Computed values

1. chalcopyrite cadmium germanium diarsenide, Al(Ge): hybrid DFT (HSE06) transition level ε(0/−) measured from the VBM 0.01 eV, transition level ε(0/−) measured down from the CBM 0.51 eV
2. BaCo₂(PO₄)₂ (01-12) (No. 148), terminated by O over Co, from the bulk band edges: r2SCAN+U ionisation energy 6.07 eV